rhombohedral Na$_2$SiTeO$_6$ [R3, #146]; the RPA on formation and cohesion (on r2SCAN's orbitals); cohesive energy by the RPA 4.38 eV per atom; formation energy by the RPA -2.04 eV per atom
orthorhombic ZrFeCo [Imma, #74]; the RPA on formation and cohesion (on r2SCAN's orbitals); cohesive energy by the RPA 5.04 eV per atom
orthorhombic Ru$_3$PdGa$_4$ [Pmmm, #47]; the RPA on formation and cohesion (on r2SCAN's orbitals); cohesive energy by the RPA 4.75 eV per atom; formation energy by the RPA -0.47 eV per atom
tetragonal Ba$_2$CaWO$_6$ [I4/m, #87]; the RPA on formation and cohesion (on r2SCAN's orbitals); cohesive energy by the RPA 5.87 eV per atom; formation energy by the RPA -3.04 eV per atom
PtCu2 [P-3m1]; the RPA on formation and cohesion (on r2SCAN's orbitals); cohesive energy by the RPA 4.13 eV per atom; formation energy by the RPA -0.10 eV per atom
rhombohedral CaMo$_6$S$_8$ [R$\bar{3}$, #148]; the RPA on formation and cohesion (on r2SCAN's orbitals); cohesive energy by the RPA 5.07 eV per atom; formation energy by the RPA -0.974 eV per atom
osbornite (TiN); the RPA on formation and cohesion (on r2SCAN's orbitals); cohesive energy by the RPA 6.45 eV per atom; vs experiment: cohesive energy = 6.7 eV per atom (rock-salt)